r²SCAN+rVV10 predicts that Ce-doped tetragonal Hf<sub>0.5</sub>Zr<sub>0.5</sub>O<sub>2</sub> (P42/nmc) with 6.25% of the cation sites substituted (stress-free, Hf<sub>15</sub>Zr<sub>15</sub>Ce<sub>2</sub>O<sub>64</sub> SQS supercell, one configuration) has an effective CN of Ce of 7.6, a mean bond length at Ce sites of 2.292 angstrom, an effective CN of Hf of 6.6, a mean bond length at Hf sites of 2.141 angstrom, an effective CN of Zr of 6.7 and a mean bond length at Zr sites of 2.159 angstrom.

r²SCAN gives an added Ru atom in a-SiCN:H (H content 39 at.%) (charge -1 e, most stable site in each amorphous cell, cell-averaged) (remark: the glass is a bond-switching model) an electrons lost by Ru according to Bader charge analysis of -0.34 e and a total magnetisation of 1 μ_B.

harmonic transition-state theory on r²SCAN+rVV10//rev-vdW-DF2 gives C<sub>2</sub>H<sub>2</sub>* → 2 CH* on B-precovered Ir(111) (23.3 B/nm²) (supercell area of 1.03 nm²) (remark: the same calculation in rev-vdW-DF2 missed its lab check on clean surfaces' barriers; the saddle has no imaginary mode on a rigid slab; the surface itself rearranges; the layer rearranges into a higher form than its reference, and a lower one may exist; the search may have missed a lower arrangement of the layer) a log10 of the reaction probability per incident gas molecule at 300 °C of 0.0.

PBE0-D3(BJ)//ωB97X-D3(BJ) gives the reactant complex of the gas-phase ligand exchange TaCl5 + SiH(CH3)3 → TaHCl4 + SiCl(CH3)3 (singlet) (remark: not checked against measurements) a ΔH(298 K) relative to separated reactants of -49.2 kJ mol⁻¹.

rev-vdW-DF2//r²SCAN+rVV10 predicts that the reaction AlMe3 → AlMe2* + Me* (dissociative adsorption) on bare monoclinic HfO2(-111) (cell area 1.31 nm²) (remark: not checked against measurements) has a reactant adsorption energy (negative if bound) of -2.05 eV and a reaction energy ΔE<sub>r</sub> with respect to the isolated reactants of -1.78 eV.

rev-vdW-DF2 gives MoP<sub>4</sub> [C2/c] (remark: not checked against measurements) a harmonic Gibbs free energy of formation at 200 °C from solid Mo and black phosphorus of -0.334 eV/atom, a harmonic Gibbs free energy of formation at 300 °C from solid Mo and black phosphorus of -0.328 eV/atom and a harmonic Gibbs free energy of formation at 400 °C from solid Mo and black phosphorus of -0.322 eV/atom.

r²SCAN gives an Mo atom inserted into amorphous ZrB<sub>2</sub> (relaxation started from the biggest holes in the network, averaged over sites) (remark: a learned potential made the glass) a q<sub>Bader</sub>(Mo) at the energy minimum of 0.30 e, a Bader volume of Mo at its equilibrium site of 15.8 Å^3, an atomic magnetic moment of Mo at a local energy minimum of 0.0 μ_B and a distance from Mo to its nearest neighbor at rest of 2.15 angstrom.

B3LYP-D4/C-PCM with no outer waters predicts that aqueous [Cd(C2H6O7P2)(H2O)4] (octahedral, singlet, ligand bound by 2 phosphoryl O, protonated at alcohol O and phosphoryl O ×2; ligand, in any protonation state: 1-hydroxyethane-1,1-diphosphonate) has a highest vibrational wavenumber in the harmonic approximation of 3825 cm-1.

optB88-vdW//r²SCAN+rVV10 gives the reaction CHO2* + H* → HCOOH at a full inhibitor layer of HCOOH (bound by HCOOH + NH2* → CHO2* + NH3; 4.3 per nm²) on a-Si<sub>3</sub>N<sub>4</sub> with 4.3 NH<sub>2</sub>/nm² and 4.3 NH/nm² (surface cell area 1.16 nm²) (remark: r2SCAN+rVV10 missed its lab check on layers' densities and losses; its edge-sharing tetrahedra may be unusually reactive; one patch of a glass that a learned potential made; the slab has a lower form) an E<sub>rxn</sub>, separated final state of 4.65 eV.

ωB97M-V//ωB97X-D3(BJ) gives gaseous GaBr3(NHMe2) (name: tribromo(dimethylamine)gallium) a Br 4p character of the added electron's orbital in the geometry-optimised anion of 42 %, a Ga 4s character of the added electron's orbital in the geometry-optimised anion of 38 %, a Ga 4p character of the added electron's orbital in the geometry-optimised anion of 12 %, an added-electron orbital character not attributable to occupied free-atom shells (geometry-optimized anion) of 4 % and an RMS radius of the excess-electron orbital in the relaxed anion of 2.4 angstrom.

r²SCAN-D4//ωB97X-D3(BJ) predicts that the product complex of the gas-phase abstraction MoO2Cl2 + CH3 → MoO2Cl + CH3Cl (doublet) (remark: not checked against measurements) has a ΔH(298 K) relative to separated reactants of 34.9 kJ mol⁻¹.

LAK on r²SCAN geometries gives a Zn atom (bonded to 4 O at 1.96 to 2.06 Å) in amorphous indium gallium zinc oxide with an atomic ratio of In:Ga:Zn = 1:2:1 (defect-free quenched configuration #2) (remark: such values missed their lab check; a learned potential made the glass) an electric quadrupole interaction constant C_Q(⁶⁷Zn) of 16.8 MHz.